We ran r2SCAN+rVV10 on Cs2Gd6N2Te7 [C2/m] (at 300 K) and found that its median mean free path of heat carriers is 15 nm, its median v_g (heat carriers) is 1.4 km s⁻¹ and its median relaxation time of heat-carrying phonons is 11 ps.

When rubidium platinum sulfide (RbPt2S3) [R-3m] (at a temperature of 300 K) is calculated with r²SCAN, the median mean free path of heat carriers is 17 nm, the median v_g (heat carriers) is 1.7 km s⁻¹ and the median relaxation time of heat-carrying phonons is 10 ps.

When chromium vanadium oxide (Cr4V2O9) [P-3c1] (at a temperature of 600 K) is calculated with r2SCAN+U, the median mean free path of heat carriers is 23 nm, the median v_g (heat carriers) is 4.1 km s⁻¹ and the median relaxation time of heat-carrying phonons is 4.6 ps.

We ran r²SCAN on La2Sn2O7 pyrochlore (at a temperature of 600 K) and found that its median mean free path of heat carriers is 45 nm, its median v_g (heat carriers) is 3.3 km s⁻¹ and its median relaxation time of heat-carrying phonons is 12 ps.

When fluor-topaz (Al2SiO4F2) (at a temperature of 600 K) is calculated with r²SCAN, the median mean free path of heat carriers is 30 nm, the median v_g (heat carriers) is 5.0 km s⁻¹ and the median relaxation time of heat-carrying phonons is 5.7 ps.

We ran r²SCAN on Ca3GeO4Cl2 [Pnma] (at a temperature of 300 K) and found that its median mean free path of heat carriers is 4.6 nm, its median v_g (heat carriers) is 2.1 km s⁻¹ and its median relaxation time of heat-carrying phonons is 2.2 ps.

We ran r2SCAN+rVV10 on RhSb3S8 [R-3m] (at a temperature of 600 K) and found that its median mean free path of heat carriers is 21 nm, its median v_g (heat carriers) is 2.5 km s⁻¹ and its median relaxation time of heat-carrying phonons is 6.5 ps.

When MgTi2VO6 [R3] (at 600 K) is calculated with r2SCAN+U, the median mean free path of heat carriers is 14 nm, the median v_g (heat carriers) is 4.4 km s⁻¹ and the median relaxation time of heat-carrying phonons is 2.7 ps.

We ran r²SCAN on δ-Y2S3 [P21/m] (at a temperature of 600 K) and found that its median mean free path of heat carriers is 20 nm, its median v_g (heat carriers) is 2.7 km s⁻¹ and its median relaxation time of heat-carrying phonons is 6.5 ps.

We ran r²SCAN on Y3(BO3)S3 [P-1] (at a temperature of 300 K) and found that its median mean free path of heat carriers is 30 nm, its median v_g (heat carriers) is 3.1 km s⁻¹ and its median relaxation time of heat-carrying phonons is 8.2 ps.

When aluminum selenide (AlSe) [P-6m2] (at a temperature of 300 K) is calculated with r2SCAN+rVV10, the median mean free path of heat carriers is 100 nm, the median v_g (heat carriers) is 2.4 km s⁻¹ and the median relaxation time of heat-carrying phonons is 38 ps.

We ran r²SCAN on Li3Gd(BO3)2 [P21/c] (at a temperature of 300 K) and found that its median mean free path of heat carriers is 33 nm, its median v_g (heat carriers) is 3.0 km s⁻¹ and its median relaxation time of heat-carrying phonons is 11 ps.